Calculated properties

Q: What does HSE06 give for a Hf<sub>2</sub>ZrSiC<sub>4</sub>(11-20) slab [P3m1] (film 7.0 angstroms in thickness)?
A: The average nearest-neighbor distance ⟨d<sub>NN</sub>⟩ is 2.003 Å, the film thickness t from the outermost nuclear positions is 5.387 Å and the smallest interatomic separation is 1.788 Å.

Q: What does HSE06 give for a HgZnSe<sub>2</sub>(010) slab [Cm] (film 10.3 angstroms in thickness)?
A: The average nearest-neighbor distance ⟨d<sub>NN</sub>⟩ is 2.485 Å, the film thickness t from the outermost nuclear positions is 8.882 Å and the smallest interatomic separation is 2.398 Å.

Task: estimate the PBEsol result for an Ag<sub>2</sub>TeS(110) slab [Cmc2<sub>1</sub>] (film 12.2 angstroms in thickness).
Answer: average nearest-neighbor distance ⟨d<sub>NN</sub>⟩ 2.497 Å, film thickness t from the outermost nuclear positions 10.46 Å and smallest interatomic separation 2.404 Å

Q: What does PBEsol give for a (10-10)-cut slab of Sr<sub>2</sub>Zn<sub>6</sub>Ga<sub>3</sub> (around 13 Å in thickness, indices relative to the ordered structure's axes, outermost Ga exchanged for Al)?
A: The average nearest-neighbor distance ⟨d<sub>NN</sub>⟩ is 2.651 Å, the height difference Δz between the highest and lowest atoms is 11.81 Å and the minimum distance d<sub>min</sub> from a substitution site to any atom in the rest of the slab is 2.536 Å.